According to PW6B95-D3(BJ)//ωB97X-D3(BJ), the gas-phase oxidative addition NbCp(CO)3 + CH4 → NbH(CH3)Cp(CO)3 (remark: the same calculation in ωB97M-V missed its lab check on transition metals' reaction enthalpies) has a molar reaction enthalpy Δ_rH at T = 298 K of 9.6 kJ mol⁻¹. According to ωB97X-D3(BJ), the gas-phase oxidative addition Ru(Me-amd)2(CO) + CH3OH → RuH(Me-amd)2(CH3O)(CO) (Me-amd: N,N'-dimethylacetamidinate) (remark: the path may end in a higher isomer of the product) has a Hirshfeld charge of the ruthenium atom in the product of 0.53 e. According to r2SCAN+rVV10//rev-vdW-DF2, the reaction 3 HfSi(s) + SiH3CH3(g) → 2 HfSi2(s) + HfC(s) + 3 H2(g) (remark: not checked against measurements) has a ZPE-uncorrected reaction energy (electronic energies only) of 0.24 eV, a thermodynamic driving force as ΔG of reaction at 200 °C, each gas at 1 bar of -1.06 eV, a thermodynamic driving force as ΔG of reaction at 300 °C, each gas at 1 bar of -1.26 eV and a thermodynamic driving force as ΔG of reaction at 400 °C, each gas at 1 bar of -1.46 eV. According to B2GP-PLYP-D3(BJ)//ωB97X-D3(BJ), the gas-phase dissociative electron attachment e⁻ + AsMe2(tBu) → AsMe(tBu) + CH3⁻ (remark: not checked against measurements) has a thermodynamic threshold (T = 0 K) of 2.73 eV. According to DLPNO-CCSD(T)/CBS//B3LYP-D4 plus ωB97M-V/SMD solvation, the aqueous oxidation of the Si-P bond of SiH2(OH)-PH2 (a cluster model of phosphorus-doped silicon) by H2O2 with NH3 (3 further explicit waters, etchant at 1 mol/L, its parts already together, multistep oxidation) (remark: this method missed its lab check) has a Gibbs free energy of the reactant complex relative to the separated reactants at 25 °C of 20.8 kJ mol⁻¹, a Gibbs free energy of the first transition state (Si-O bond formation) relative to the separated reactants at 25 °C of 55.8 kJ mol⁻¹, a free energy of the adduct intermediate relative to the isolated reactants at 25 °C of 29.1 kJ mol⁻¹, a relative Gibbs energy of TS2 at 25 °C (forming P–O, breaking Si–P and O–O, transferring H, separated reactants = 0) of 46.9 kJ mol⁻¹ and a G_rel of the product complex (25 °C, reference: infinitely separated reactants) of -372.3 kJ mol⁻¹. At the ωB97M-V/C-PCM//B3LYP-D4 level, OH⁻-mediated Si–N bond breaking in the SiF3-N(SiH3)2 cluster model of silicon nitride in water (1 further explicit water, etchant at 1 mol/L, associative path) (remark: this method missed its lab check; no saddle was found, so a constrained structure stands in for it; with so few waters the separated reactants lie too high, so the etchant seems too reactive) shows a Gibbs free energy of the first transition state (Si-O bond formation and H transfer) relative to the separated reactants at 25 °C of 31.5 kJ mol⁻¹. At the r2SCAN+rVV10 level, the ligand transfer F* + AlCl(CH3)2 → Cl* + AlF(CH3)2, which hands Cl to a top Sn atom (originally bonded to 5 O and 1 F) on fluorine-terminated rutile SnO2(110) at 9.3 F nm⁻² (1.29 nm² cell) (remark: not checked against measurements; other bonds change too; sensitive to the slab's thickness) shows a ΔE_r from isolated reactants to desorbed products of -0.44 eV. At the ωB97M-V//ωB97X-D3(BJ) level, the gas-phase dissociative ionization e⁻ + In(OH)(Me-amd)2 → In(Me-amd)2 + OH⁺ + 2 e⁻ (Me-amd: N,N'-dimethylacetamidinato) (remark: not checked against measurements) shows a thermodynamic threshold (T = 0 K) of 16.92 eV.